{"formula": "Ti3Si", "sg": "Pmmn", "xc": "DFT (r2SCAN)", "average QTAIM charge of Ti [e]": 0.67, "average QTAIM charge of Si [e]": -2.01}
{"formula": "NaAgSrBr4", "sg": "Imma", "xc": "r2SCAN+rVV10", "average QTAIM charge of Na [e]": 0.87, "average QTAIM charge of Ag [e]": 0.52, "average QTAIM charge of Sr [e]": 1.58, "average QTAIM charge of Br [e]": -0.74}
{"formula": "CePd2Zn3", "sg": "P6/mmm", "xc": "DFT (r2SCAN)", "average QTAIM charge of Ce [e]": 1.50, "average QTAIM charge of Pd [e]": -0.78, "average QTAIM charge of Zn [e]": 0.02}
{"formula": "ScW2", "sg": "Fd-3m", "xc": "DFT (r2SCAN)", "average QTAIM charge of Sc [e]": 1.56, "average QTAIM charge of W [e]": -0.78}